Calculated properties

With SevenNet-0 (machine-learned potential), we obtain for the neutral V_N defect (next to 6 Sc) in scandium indium nitride Sc3InN4 (R-3m, #166) (32-atom cell, from the pure elements) a defect formation enthalpy ΔHf of 3.90 eV. Calculations on the neutral H_i defect in tin silicide SnSi5 (P31m, #157) (36-atom cell, Si-rich) with PET-OMat-S (machine-learned potential) yield a defect formation enthalpy ΔHf of 1.05 eV. Calculations on the neutral In_Y defect in yttrium indium aluminum oxide YIn2AlO6 (R3, #146) (40-atom cell, from the pure elements) with MACE-MPA-0 (machine-learned potential) yield a defect formation enthalpy ΔHf of 4.84 eV. Calculations on the neutral V_Sb defect in As2 Ga1 In2 Sb1 (P3m1, #156) (24-atom cell, from the pure elements) with r²SCAN (remark: doubtful: it includes the strain energy of another functional's geometry) yield a defect formation enthalpy ΔHf of 2.05 eV. With GGA-PBEsol, we obtain for the neutral P_In defect (site 5 of 5) in In5 P3 Sb2 (Cm, #8) (30-atom cell, from the pure elements) a defect formation enthalpy ΔHf of 2.16 eV. Calculations on the neutral Si_Mg defect (site 1 of 2) in Ge1 Mg4 O8 Si1 (P3m1, #156) (28-atom cell, from the pure elements) with GGA-PBEsol yield a defect formation enthalpy ΔHf of 5.10 eV. With MACE-MPA-0+D3(BJ) (machine-learned potential), we obtain for the neutral V_O defect (site 4 of 8) in Hf1 O8 Si2 Zr1 (Pm, #6) (24-atom cell, from the pure elements) a defect formation enthalpy ΔHf of 4.69 eV. Calculations on the neutral V_O defect (next to 1 Al and 1 Sb) in Al1 Ba2 O6 Sb1 (P4/mmm, #123) (30-atom cell, from the pure elements) with GGA-PBE yield a defect formation enthalpy ΔHf of 2.48 eV. Calculations on the neutral V_Cd defect (site 1 of 3) in Cd3 Hg1 S3 Se1 (P3m1, #156) (32-atom cell, from the pure elements) with PET-OMat-S (machine-learned potential) yield a defect formation enthalpy ΔHf of 3.65 eV. Calculations on the neutral V_Mg defect in normal spinel Mg2SnO4 (28-atom cell, from the pure elements) with MACE-MPA-0+D3(BJ) (machine-learned potential) yield a defect formation enthalpy ΔHf of 9.00 eV. Calculations on the neutral H_i defect in hafnium zirconium nitride HfZr3N4 (Pm-3m, #221) (32-atom cell, from the pure elements) with MACE-MPA-0 (machine-learned potential) yield a defect formation enthalpy ΔHf of 0.88 eV. With GGA-PBEsol, we obtain for the neutral In_Al defect in indium aluminum antimonide InAlSb2 (P-4m2, #115) (under +1% of biaxial strain in the (001) plane, 32-atom cell, from the pure elements) a defect formation enthalpy ΔHf of 0.05 eV.